When In1 N1 Zn2 in P1, no. 1 is calculated with DFT (r2SCAN), the density is 7.10 g/cm³, the energy above competing phases is 54 meV/atom, the cohesive energy is 2.53 eV/atom and the states at Fermi level is 0.12 per eV per atom.

We ran DFT (r2SCAN) on Ca2Sn (dicalcium stannide) in P63/mmc, no. 194 and found that its formation energy is -0.75 eV/atom.

We ran DFT (r2SCAN) on a (111)-oriented spinel V3O4 surface (remark: may be polar) and found that its surface energy is 1.67 J/m2.

We ran DFT (r2SCAN) on Cr4 Fe1 Li1 S8 in P-1, no. 2 and found that its bulk modulus is 70 GPa.